DFT results

Calculations on BaCaCu2AsSb (Pmma, #51) ((1,1) superlattice) with PET-OMat-S (machine-learned potential) yield an arithmetic mean of the Voigt and Reuss shear moduli of 30.21 GPa, a VRH-averaged elastic modulus E of 75.55 GPa, a highest zone-center phonon frequency of the computed cell of 227.0 cm^-1, a ν_VRH of 0.250, a speed of sound (longitudinal, polycrystalline) of 4.058 km s⁻¹ and an isotropic aggregate V_S of 2.342 km s⁻¹.
With optB88-vdW, we obtain for Yb2PdPtSb2 (P-4m2) (1 + 1 superlattice) (remark: doubtful: it includes the strain energy of another functional's geometry) an E_form of -0.96 eV/atom.
With r²SCAN, we obtain for ZrNbC (P-3m1) (4 + 4 superlattice) a D(E) averaged from about 0.4 eV below to about 0.4 eV above E_F of 0.648 states/eV per atom.
With r2SCAN-L, we obtain for MnRhZn2 (P4/mmm, #123) a D(E) averaged from about 0.4 eV below to about 0.4 eV above E_F of 0.532 states/eV per atom, a spin polarization near E_F of -43.48 % and a largest local magnetic moment (spin contribution) of 3.702 μB.
Calculations on YSi3 (Cmcm, #63) with HSE yield an E_form of -0.36 eV/atom.
With MACE-MPA-0+D3(BJ) (machine-learned potential), we obtain for Hf2Fe3As2 (R3m, #160) a C44 of 74.19 GPa, a highest zone-center phonon frequency of the computed cell of 245.1 cm^-1, a ν_VRH of 0.349, a speed of sound (longitudinal, polycrystalline) of 5.035 km s⁻¹, an isotropic aggregate V_S of 2.426 km s⁻¹ and a Debye temperature from elastic constants of 336.6 K.
With r2SCAN+rVV10, we obtain for Y2NiRh (Pmma, #51) ((1,1) superlattice) a cell volume per atom of 21.4 A^3/atom.
Calculations on LaAg2AlIn (I4mm, #107) ((3,3) superlattice) with r²SCAN yield an E_form of -0.38 eV/atom.
With r2SCAN+D3(BJ), we obtain for a nanosheet of Ag2BrI (2L, θ = 0°, I-over-hollow registry) a lattice parameter a of 4.385 Å, a mean nearest-neighbor separation of 2.775 Å, a thickness between the outermost atoms of 11.15 Å and a center-to-center interlayer distance of 7.086 Å.
Calculations on Sr2OTe (P4/nmm) with GGA-PBEsol (remark: doubtful: two programs disagree under PBEsol) yield an E_form of -2.29 eV/atom.
With PBEsol+DMFT, we obtain for Ti2ZnO (Cmcm, #63) a largest paramagnetic-state d-shell local moment at long times of 0.275 μB, an instantaneous d-shell moment (maximum over sites) of 1.689 μB and a ratio of the quasiparticle effective mass to the band mass of 1.306.
Calculations on Y2Hf4C3N3 (P2/m, #10) ((1,1) superlattice) with AM05 (remark: doubtful: it includes the strain energy of another functional's geometry) yield an E_form of -1.46 eV/atom.
With OFR2, we obtain for Sc3CuPt (P2/c, #13) ((2,2) superlattice) a D(E) averaged from about 0.4 eV below to about 0.4 eV above E_F of 0.854 states/eV per atom.
With HSE, we obtain for Sr2Ag2Bi2Se3S3 (Pm) (1 + 1 superlattice) a theoretical energy gap of 1.68 eV.
With HSE, we obtain for K2ZrTiO6 (P2/m, #10) ((2,2) superlattice) a cell volume per atom of 13.4 A^3/atom.
With GGA-PBEsol, we obtain for TaNbMo8 (P4/m, #83) ((1,1) superlattice) an E_form of -0.09 eV/atom.